Calculated properties

revPBE gives W2MoO9 [P4/mmm] a mean density of states in a window of roughly ±0.4 eV centred on E_F of 0.086 states/eV per atom.